With r²SCAN+SOC, we obtain for ZrTa3Si2 in Fmm2 a formation energy of -0.64 eV/atom.
Calculations on BaRhIrSn2 in I-4m2 with PBEsol yield a formation energy of -0.51 eV/atom.
With LDA, we obtain for tetragonal HfRhCuSi2 in I-4m2 (remark: doubtful: it includes the strain energy of another functional's geometry) a formation energy of -0.72 eV/atom.
Calculations on tetragonal AgAuSn in I4mm with PBEsol yield a formation energy of -0.09 eV/atom.
Calculations on orthorhombic W5Au in Cmmm with HSE06 yield a formation energy of 0.33 eV/atom.
With PET-MAD-S 1.6 (machine-learned potential), we obtain for orthorhombic La3LuSe4F4 in Imm2 a formation energy of -3.21 eV/atom.
With r2SCAN, we obtain for hexagonal LaIrAu in P-6m2 a formation energy of -0.54 eV/atom.
With PET-MAD-S 1.6+D3(BJ) (machine-learned potential), we obtain for triclinic Sc2AsPSe8 in P1 a formation energy of -0.73 eV/atom.
Calculations on Mg3GeN in Pm-3m with PET-OMat-S (machine-learned potential) yield a formation energy of -0.46 eV/atom.
Calculations on hexagonal YNiGa in P-6m2 with r2SCAN yield a formation energy of -0.62 eV/atom.
With r2SCAN, we obtain for CdZn4Se3Te2 in R3m a formation energy of -0.67 eV/atom.
Calculations on monoclinic TiTaWMo in Pm with PBEsol yield a formation energy of -0.07 eV/atom.